C3H3N7S3 in P-1; rVV10; theoretical VBM–CBM gap 0.66 eV
O9Pb3SnTiZr in Cm, under biaxial strain of -1.5% in the (010) plane, other dimensions fixed; r2SCAN (remark: doubtful); electron band mass 0.41 m_e
CoRuZr2 in R-3m; HSE06 (remark: not the ground state); atomic volume 17.1 Å3/atom
MgNSc2 in P6_3/mmc, (0001) in-plane biaxial strain of +3%; HSE06; DOS near EF (about ±0.2 eV) 0.692 states/eV per atom
AsCa2MgN in P4/mmm; PBEsol; arithmetic mean of the Voigt and Reuss shear moduli 59.95 GPa; polycrystalline Young's modulus (Hill) 140.9 GPa; elastic stiffness constant C11 157.1 GPa; elastic stiffness constant C12 17.47 GPa; elastic stiffness constant C13 35.22 GPa; elastic stiffness constant C33 161.1 GPa
Hg2MgS3 in Cm; PET-OMat-S (machine-learned potential); K0 51 GPa
NiPt4RuSi4 in Amm2; HSE12s; theoretical VBM–CBM gap 0.00 eV
Al4Bi2GaInSb4 in Cm; vdW-DF2; theoretical VBM–CBM gap 0.00 eV
Fe5Co2Ni in R3m, +1.2% biaxial strain in the (0001) plane; r2SCAN; DOS near EF (about ±0.2 eV) 0.681 states/eV per atom; DOS spin polarization near EF -59.09 %; maximum local spin moment 3.028 μB; ΔE vs. the undeformed cell 4.069 meV/atom; average in-plane stress (σxx + σyy)/2 (tensile > 0) 4.655 GPa
Mg3O12Si2Ti2Zn in P1; r2SCAN; ρ 3.673 g/cc; ⟨dNN⟩ 1.774 angstrom; unit-cell edge length a 5.169 angstrom; lattice parameter b 6.582 angstrom; c lattice constant 6.605 angstrom; ⟨dNN⟩ (Ti site, 4-fold coordination) 1.822 angstrom
LuNi5 in P6/mmm, uniaxial strain ε = +3% along [0001]; PBEsol; DOS near EF (about ±0.2 eV) 1.070 states/eV per atom; DOS spin polarization near EF -23.85 %; maximum local spin moment 0.344 μB; ΔE vs. the undeformed cell 10.11 meV/atom; tension-positive uniaxial stress 8.267 GPa
PbSrBiSbO6 in F-43m; r2SCAN; atomic volume 15.3 Å3/atom
Br5ClCs2Hf in I4mm; PBEsol; formation energy from the elements -1.89 eV atom⁻¹
GePb2SSn2Te4 in Imm2, (001) in-plane biaxial strain of +1%; HLE17; theoretical VBM–CBM gap 1.19 eV
AgCa2Cu3Ni6 in Imm2, uniaxial strain ε = -0.75% along [001]; MACE-MPA-0 (machine-learned potential); atomic volume 14.8 Å3/atom
O3RuSb in Pm-3m; revTPSS (remark: doubtful); power reflection coefficient at 589 nm 56.13 %; refractive index at 589 nm 1.656; extinction coefficient at 589 nm 2.836
AlNdSi2 in P-3m1; HSE06; DOS near EF (about ±0.2 eV) 0.281 states/eV per atom; DOS spin polarization near EF 2.62 %; maximum local spin moment 3.045 μB
Al2CoCu in I4/mmm; TM; theoretical VBM–CBM gap 0.00 eV
NpSi3 in P4/mmm; HSE06; atomic volume 16.8 Å3/atom
Co5NiSi6 in C2/m; PBEsol; unit-cell edge length a 11.67 angstrom; lattice parameter b 3.903 angstrom; c lattice constant 6.743 angstrom; ρ 6.893 g/cc; ⟨dNN⟩ 2.369 angstrom; β angle of the conventional unit cell 125.0 °
S3SeSnV in Ima2, (001) in-plane biaxial strain of -2%; PBEsol; unit-cell edge length a 7.598 angstrom; lattice parameter b 10.08 angstrom; c lattice constant 6.595 angstrom; ρ 4.534 g/cc; ⟨dNN⟩ 2.392 angstrom; minimum first-shell distance around Se 2.516 angstrom
fluorite-type PtSn2 in Fm-3m, -1.5% biaxial strain in the (111) plane; r2SCAN; DOS near EF (about ±0.2 eV) 0.318 states/eV per atom; Fermi-surface average of vF 9.009 10⁵ m/s; ΔE vs. the undeformed cell 3.048 meV/atom; average in-plane stress (σxx + σyy)/2 (tensile > 0) -1.540 GPa
S3SeW2 in R3m, (0001) in-plane biaxial strain of -1.2%; r2SCAN+D3(BJ); strain perpendicular to the (0001) plane 0.623 %
SSeSi in P-4m2; r2SCAN+D3(BJ); K0 35 GPa
AsBrSr2 in R-3m; PBEsol; frequency of the lowest Γ-point optical mode (negative values denote imaginary frequencies) 66.54 cm⁻¹; mean electronic dielectric constant ε∞ 6.061; polarization-averaged long-wavelength refractive index 2.462
Li2Ni2TeO6 in C2/m; r2SCAN (remark: not the ground state); maximum local spin moment 1.632 μB
AuRu4Ta in F-43m, in the TaFe4Au lattice; WC; DOS near EF (about ±0.2 eV) 1.000 states/eV per atom
Ag6Al2IrNi3 in P3m1; LDA (remark: doubtful: it includes the strain energy of another functional's geometry); formation energy from the elements 0.12 eV atom⁻¹
Ag2CuO4Ru in P2/m; r2SCAN; DOS near EF (about ±0.2 eV) 0.355 states/eV per atom; DOS spin polarization near EF -5.80 %; maximum local spin moment 1.380 μB
double perovskite AlO6Sr2Ta in Fm-3m; HSE06; atomic volume 11.8 Å3/atom
Sc3Sn2Ta in P-3m1; PBEsol; frequency of the lowest Γ-point optical mode (negative values denote imaginary frequencies) 73.98 cm⁻¹
Sr2Pd3AuBi4 in P-4m2; PBEsol (remark: without LO-TO splitting); highest optical phonon frequency at Γ 167 cm⁻¹